Computed values

Within AM05, a neutral Ca vacancy in Ca4Sb2S (I-42d) (28-atom cell, from the pure elements) (remark: doubtful: it includes the strain energy of another functional's geometry) is found to have a ΔEf of 3.06 eV.

Within r²SCAN+SOC, a neutral native rhodium interstitial in tetragonal RhIn5 (I4/mcm, #140) (24-atom cell, In-rich) (remark: doubtful) is found to have a ΔEf of 0.69 eV.

Neutral antisite copper on the tin sublattice in tetragonal PdCuSn (I4/mmm, #139) (30-atom cell, from the pure elements) was studied in SevenNet-0 (machine-learned potential), where its ΔEf equals 1.10 eV.

Within GGA-PBEsol, a neutral Sb-on-As antisite (site 1 of 4) in Ga8As5Sb3 (P-4) (32-atom cell, from the pure elements) is found to have a ΔEf of 0.49 eV.

Within PET-MAD-S 1.6 (machine-learned potential), neutral antisite gallium on the arsenic sublattice in trigonal Ga4NP2As (P3m1, #156) (32-atom cell, from the pure elements) is found to have a ΔEf of 1.82 eV.

Within GGA-PBEsol, a neutral interstitial hydrogen atom in trigonal CsNaPbF6 (P312, #149) (27-atom cell, from the pure elements) is found to have a ΔEf of -0.38 eV.

A neutral missing barium atom in tetragonal BaAu2GaSi (P4/nmm, #129) (30-atom cell, from the pure elements) was studied in GGA-PBEsol, where its ΔEf equals 3.58 eV.

Within PET-OMat-S (machine-learned potential), a neutral Bi-on-Pd antisite (site 3 of 5) in Pd12Zn3Bi (P4/mmm) (32-atom cell, from the pure elements) is found to have a ΔEf of 0.07 eV.

Within r²SCAN, neutral antisite silicon on the mercury sublattice in tetragonal Tl2HgSiSe4 (I-42m, #121) (32-atom cell, from the pure elements) is found to have a ΔEf of 0.89 eV.

Within SevenNet-0 (machine-learned potential), a neutral Nb vacancy in LiNb2O4 (Pnnm) (28-atom cell, from the pure elements) is found to have a ΔEf of 3.79 eV.

Within LDA, a neutral interstitial hydrogen atom in cubic Zr7In (Fm-3m, #225) (32-atom cell, In-rich) (remark: doubtful: it includes the strain energy of another functional's geometry) is found to have a ΔEf of -1.09 eV.

A neutral N interstitial in Ta2PtAl3 (R-3m) (24-atom cell, from the pure elements) was studied in HSE (remark: doubtful: it includes the strain energy of another functional's geometry), where its ΔEf equals 0.64 eV.

Neutral antisite titanium on the platinum sublattice in hexagonal Ti2PtNiAl2 (P-6m2, #187) (36-atom cell, from the pure elements) was studied in r²SCAN (remark: doubtful), where its ΔEf equals 2.25 eV.

A neutral Zn vacancy in BaMgPt2Zn (I-4m2) (25-atom cell, from the pure elements) was studied in r²SCAN, where its ΔEf equals 1.50 eV.

Within SevenNet-0 (machine-learned potential), a neutral missing rubidium atom (site 2 of 2) in rhombohedral Rb4KH5 (R-3m, #166) (40-atom cell, from the pure elements) is found to have a ΔEf of 1.27 eV.

A neutral I vacancy (site 3 of 4) in TeI4 (P-1) (30-atom cell, I-rich) was studied in PET-OMat-S (machine-learned potential) (remark: doubtful: it includes the strain energy of another functional's geometry), where its ΔEf equals 0.94 eV.

A neutral missing hafnium atom (14-fold site) in orthorhombic Hf3Co (Cmcm, #63) (24-atom cell, Co-rich) was studied in HSE (remark: doubtful: it includes the strain energy of another functional's geometry), where its ΔEf equals 2.88 eV.

Within HSE, a neutral missing tellurium atom (next to 1 Hg and 3 Mg) in trigonal MgCd2HgTe4 (P3m1, #156) (32-atom cell, from the pure elements) (remark: doubtful: it includes the strain energy of another functional's geometry) is found to have a ΔEf of 2.48 eV.

A neutral missing cobalt atom (next to 11 Co and 1 Pd) in tetragonal Co8Pd (I4/mmm, #139) (27-atom cell, Pd-rich) was studied in SevenNet-l3i5 (machine-learned potential), where its ΔEf equals 1.41 eV.

A neutral Cu interstitial in GaAlSb2 (R3m) (32-atom cell, from the pure elements) was studied in LDA, where its ΔEf equals 1.50 eV.

Within r²SCAN, a neutral missing bismuth atom in tetragonal Ba5BiAs2 (I4/mcm, #140) (32-atom cell, from the pure elements) is found to have a ΔEf of 3.67 eV.

A neutral missing titanium atom (5-fold site) in hexagonal Ti5P3 (P6_3/mcm, #193) (32-atom cell, P-rich) was studied in r²SCAN, where its ΔEf equals 0.17 eV.

A neutral Ge-on-Sn antisite (site 1 of 2) in Sn3GeO8 (Immm) (24-atom cell, from the pure elements) was studied in SCAN (remark: doubtful: it includes the strain energy of another functional's geometry), where its ΔEf equals 0.77 eV.

A neutral missing tellurium atom (site 1 of 2) in rhombohedral La4AsTe3 (R-3m, #166) (32-atom cell, from the pure elements) was studied in r²SCAN+SOC (remark: doubtful: it includes the strain energy of another functional's geometry), where its ΔEf equals 4.41 eV.

A neutral Sb vacancy in PdCu4Sb (F-43m) (24-atom cell, from the pure elements) was studied in HSE (remark: doubtful: it includes the strain energy of another functional's geometry), where its ΔEf equals 2.14 eV.

Within SevenNet-0+D3(BJ) (machine-learned potential), a neutral missing tin atom (next to 6 Se) in monoclinic ZrSn2SSe5 (Cm, #8) (27-atom cell, from the pure elements) (remark: doubtful: the cell, or its vacuum, may be too small for this result) is found to have a ΔEf of 2.73 eV.

Within PET-OMAD-S (machine-learned potential), a neutral missing niobium atom in orthorhombic NbMoSi (Pnma, #62) (24-atom cell, from the pure elements) is found to have a ΔEf of 3.22 eV.

Within TM, a neutral H interstitial in In2NP (P3m1) (32-atom cell, from the pure elements) (remark: doubtful: it includes the strain energy of another functional's geometry) is found to have a ΔEf of -0.06 eV.

Neutral antisite cadmium on the arsenic sublattice in monoclinic Cd2Sn2AsSb3 (C2, #5) (32-atom cell, from the pure elements) was studied in r²SCAN, where its ΔEf equals 1.36 eV.

A neutral Ba vacancy in Ba2SrZn2Ga2 (R-3m) (28-atom cell, from the pure elements) was studied in optB88-vdW (remark: doubtful: it includes the strain energy of another functional's geometry), where its ΔEf equals 2.11 eV.

Neutral antisite zirconium on the bismuth sublattice in trigonal Hf3Zr3VBi2 (P31m, #157) (27-atom cell, from the pure elements) was studied in r²SCAN, where its ΔEf equals 2.43 eV.

Neutral antisite nitrogen on the phosphorus sublattice (next to 4 Al) in trigonal In2Al2NP3 (P3m1, #156) (32-atom cell, from the pure elements) was studied in rMS-RPBEl (remark: doubtful: it includes the strain energy of another functional's geometry), where its ΔEf equals 0.36 eV.